First-principles data

Task: estimate the RPBE on r2SCAN geometries result for Cd on N's site in TiAlN2 (I41/amd) (an ordered alloy) (remark: not checked against measurements).
Answer: solution energy (against bulk Cd and N2) 11.55 eV

Task: estimate the RPBE//r2SCAN+rVV10 result for the reaction La-O-H* + ZrCl4 → La-O-ZrCl3* + HCl (next cycle's ligand exchange; following O-H* + LaCp3 → O-La(C5H5)2* + CpH and then O-La(C5H5)2* + H2O → O-La(C5H5)(OH)* + CpH and then O-La(C5H5)(OH)* + H2O → O-La(OH)2* + CpH; the grafted La is bonded to two O and two OH of the surface) on α-cristobalite SiO2(101) with 4.9 single silanols per nm² (1.63 nm² cell) (remark: r2SCAN+rVV10 missed its lab check on barriers; a lower path may exist; the starting surface has a lower form).
Answer: activation barrier (from the adsorbed state) 0.90 eV, transition-state energy (relative to the separated reactants) -0.17 eV, reverse barrier (from an intermediate) 0.29 eV and overall barrier (largest rise from any state to a later one, desorption included) 0.90 eV

Q: What does BEEF-vdW on rescaled rev-vdW-DF2 geometries give for F at a subsurface interstitial site of Si-terminated PtSi(011) (axes b < a < c, weakest-bound atom of a 5.1 F atoms/nm² adlayer (4 per cell), rest left on the surface, most stable site within 2.37 Å below the surface) (remark: the same calculation in rev-vdW-DF2 missed its lab check on pure metals)?
A: The energy relative to F on the surface is 3.26 eV.

Q: What does ωB97M(2) with measured sublimation enthalpies give for the reaction Pt(MeCp)(CH3)3(g) + 9 (CH3)2NNH2(g) → Pt(s) + 9 CH3NCH2(g) + 9 HCN(g) + 17 H2(g) (remark: the same calculation in ωB97M-V missed its lab check)?
A: The reaction enthalpy at 298 K is 11.31 eV.